First-principles data

MgNb2RuSe6 [No. 10] / r2SCAN+rVV10 / ΔHf -0.9 eV per atom
TaNb2Se5 [No. 8] / r2SCAN+rVV10 / density ρ 7.72 g/cm³ / formation energy ΔEcp relative to the most competing phases 6 meV/atom / energy of cohesion 5.43 eV per atom / DOS at the Fermi level 0.05 per eV per atom
Bi2PtO5 [No. 1], spin-paired calculation / r2SCAN+rVV10 / ΔHf -1.1 eV per atom
MoNi4P [P21/m] / r²SCAN (remark: the magnetic order is undecided) / net spin moment 0.2 Bohr magnetons per atom
Tb2Mn2O5 [No. 8] / r²SCAN / mean atomic volume 14 Å³ per atom
Y2SiI2 (0001) [No. 164] / r²SCAN / surface formation energy 0.0 J m-2
ZnGa2SiN4 [Pna21] / r²SCAN / mean atomic volume 11 Å³ per atom
Rb2K2TiSiF12 [P-3m1] / derived from DFT (r2SCAN) / Eg (r2SCAN starting point of G0W0) 5.21 eV
YFeN2 [No. 62] / r²SCAN / computed min. direct gap 0.53 eV
CuFeSe2 [No. 111] / r²SCAN / computed min. direct gap 0.49 eV
LaNiB [No. 55] / r²SCAN / mean atomic volume 17 Å³ per atom
NbVO5 [No. 8] / r²SCAN / mean atomic volume 12 Å³ per atom
BaSrInF7 [No. 62] / r²SCAN / density ρ 5.26 g/cm³ / energy of cohesion 4.93 eV per atom
DyMn4Si2 [No. 136] / r²SCAN / mean atomic volume 16 Å³ per atom
YAlAs2 [P3m1] / r2SCAN+rVV10 / mean atomic volume 24 Å³ per atom
Li3La2V4O12 [No. 131] / r²SCAN / density ρ 5.05 g/cm³ / formation energy ΔEcp relative to the most competing phases 76 meV/atom / energy of cohesion 5.98 eV per atom / DOS at the Fermi level 0.06 per eV per atom
Nb6BiSb (221) [No. 200] / r²SCAN / WF 3.8 eV
La6Fe2Ga [Immm] / r²SCAN / maximum local moment m_max 2.61 μB / magnetisation μ0M 0.01 T / absolute spin polarisation at the Fermi level 6 % / FM stabilisation energy against the most favourable competing order -63 meV per magnetic atom
Cs2MnH9 [P63/mmc] / HSE / computed min. direct gap 4.75 eV
tetragonal inverse Heusler Mn2FeGa / r²SCAN / mean atomic volume 13 Å³ per atom
ScSbSe2 [P21/m] / r2SCAN+rVV10 / mean atomic volume 28 Å³ per atom
Na6Cd2O2(O2)3 [No. 160] / r2SCAN+rVV10 / ΔHf -1.2 eV per atom
TlBaF5 [No. 15] / r2SCAN+rVV10 / density ρ 7.12 g/cm³ / formation energy ΔEcp relative to the most competing phases -3 meV/atom / energy of cohesion 4.34 eV per atom
Nb4ReZnSi9 [C2] / r²SCAN / net spin moment 0.0 Bohr magnetons per atom